Calculated properties

Q: What does r²SCAN+rVV10 give for ordered Mg0.5Zn2.5As2 (I41cd, #110)?
A: The volume is 20.6 Å3/atom.

Task: estimate the r²SCAN result for BeCoFeTa (F-43m, #216).
Answer: volume 11.5 Å3/atom

Q: What does r²SCAN give for Sb2As2Te9 (C2221) (no spin)?
A: The volume is 34.0 Å3/atom.

Q: What does r²SCAN give for PdFe2 (Immm, #71)?
A: The volume is 13.2 Å3/atom.

Task: estimate the r²SCAN result for Au4W3Ta2Mg3 (P4/mmm, #123).
Answer: volume 17.2 Å3/atom

Q: What does r²SCAN give for Rh2La3As2O4 (I4/mmm, #139)?
A: The volume is 18.1 Å3/atom.

Task: estimate the r²SCAN result for Mo4Zr2Sc3C9 (R-3m, #166).
Answer: volume 11.4 Å3/atom

Q: What does r²SCAN give for Zr3Hf2N4 (P-3m1, #164)?
A: The volume is 13.2 Å3/atom.

Q: What does r²SCAN give for Fe3MnGeSi3 (R3, #146)?
A: The volume is 11.7 Å3/atom.

Q: What does r²SCAN+rVV10 give for Cd5P2I4 (Cm, #8)?
A: The volume is 34.1 Å3/atom.

Q: What does r²SCAN give for AgHfMgB3 (R-3m, #166)?
A: The volume is 12.0 Å3/atom.

Q: What does r²SCAN give for Cr3VSiB4 (Imm2, #44)?
A: The volume is 8.7 Å3/atom.

Q: What does r²SCAN give for PdLiH3 (R-3c, #167)?
A: The volume is 8.4 Å3/atom.

Task: estimate the r²SCAN result for Ir3AgO8 (Immm, #71).
Answer: volume 11.1 Å3/atom

Q: What does vdW-DF-cx give for Sn2In2Te3 (R-3m, #166)?
A: The volume is 31.2 Å3/atom.

Q: What does r²SCAN give for CsBrO3 (R3m, #160)?
A: The volume is 20.2 Å3/atom.